Simulation summary

When the F-transfer step from adsorbed SiFCH3 to the W(110) surface, SiFCH3* → SiCH3* + F* is calculated with RPBE//rev-vdW-DF2 (remark: not checked against measurements), the reaction energy (each species adsorbed separately) is -0.48 eV.

We ran rev-vdW-DF2//r2SCAN+rVV10 on the reaction [C2H5O]* + MoCl5 → Cl* + [C2H5O]MoCl4 at a full inhibitor layer of ethanol (bound by EtOH + OH* → C2H5O* + H2O; 5.4 per nm²), less one molecule per cell, on amorphous Al2O3 with 7.2 OH per nm² (1.11 nm² cell) (remark: not checked against measurements; in the adsorbed product the ligand only bridges to the surface; one patch of a glass that a learned potential made; the slab has a lower form) and found that its reaction energy (from the separated reactants to the adsorbed products) is -0.70 eV.

When the reaction Rh(acac)(cod)* + O* → Rh(cyclo[CCH2CH2CHCHCH2CH2CH])(acac)* + OH* on Rh(211) (acac: acetylacetonate, cod: 1,5-cyclooctadiene) is calculated with optB88-vdW//rev-vdW-DF2 (remark: this method puts whole depositions too far uphill), the reaction energy (each species adsorbed separately) is -0.90 eV.

We ran RPBE//rev-vdW-DF2 on the surface reaction BH$_{2}$OC(CF$_{3}$)(CHC(CF$_{3}$)(O))(ads) → hfac(ads) + BH$_{2}$(ads) on Ir(111) (hfac: hexafluoroacetylacetonate) (remark: not checked against measurements; a bond is so stretched that an adsorbate may be little more than its pieces) and found that its reaction energy (each species adsorbed separately) is 0.07 eV.

When the reaction HfCl4 → HfCl3* + Cl* at a full inhibitor layer of pyrrole (bound by pyrrole → C4H4N* + ½ H2; 4.0 per nm²), less one molecule per cell, on clean Cu(111) (surface cell area 1.48 nm²) is calculated with r2SCAN+rVV10 (remark: not checked against measurements; the inhibitors move aside, over an unknown barrier), the reaction energy (from the separated reactants to the adsorbed products) is -1.79 eV.

We ran optB88-vdW//rev-vdW-DF2 on acac_ad + NH$_{3}$_ad → Hacac_ad + NH$_{2}$_ad on the (10$\bar{1}$5) surface of Ru (Hacac: acetylacetone (enol), acac: acetylacetonate) (remark: not checked against measurements) and found that its reaction energy (each species adsorbed separately) is 0.06 eV.

We ran r2SCAN+rVV10//rev-vdW-DF2 on the elementary step CH$_{3}$CCHCCH$_{2}$* → CH$_{2}$CCHCCH$_{2}$* + H* at the Al/Sc-terminated (111) surface of Al$_{3}$Sc (remark: not checked against measurements) and found that its reaction energy (each species adsorbed separately) is 0.20 eV.

We ran r2SCAN+rVV10//rev-vdW-DF2 on the reaction Ta(N(CH3)2)N* → TaN* + N(CH3)2* on N-terminated ε-TaN(10-11) (remark: this method puts whole depositions too far uphill) and found that its reaction energy (each species adsorbed separately) is 0.21 eV.